MnGe2I6 in C2/m, No. 12, on the lattice of MgGe2I6
functional: r²SCAN+rVV10
remark: without LO-TO splitting
highest optical phonon frequency at Γ: 177 1/cm

Be3Zn2Se5 in R3m, on the lattice of Be3Zn2S5
functional: DFT (r2SCAN)
remark: without LO-TO splitting
highest optical phonon frequency at Γ: 658 1/cm

VCuAl2 in P4/mmm, No. 123
functional: HISS
remark: without LO-TO splitting
highest optical phonon frequency at Γ: 392 1/cm

PdPt5Ag2 in Immm, No. 71, +1.6% uniaxial strain along [001]
functional: DFT (r2SCAN)
remark: without LO-TO splitting
highest optical phonon frequency at Γ: 212 1/cm